Calculated properties

When an Al atom (in C2H6Al; bonded to 2 C, and to 2 As of the surface) of the adsorbed product of the step AlMe3 → AlMe2* + Me* on pristine InAs(110) (areal coverage of 0.64 per square nanometer) is calculated with r²SCAN+rVV10 (remark: the product may have lower forms), the shortest bond length Al-C is 1.95 Å, the longest bond length Al-C is 1.98 Å, the shortest bond length Al-As (to the surface) is 2.57 Å, the longest bond length Al-As (to the surface) is 2.70 Å and the height above the adsorbate-free surface's top heavy atom is 1.3 Å.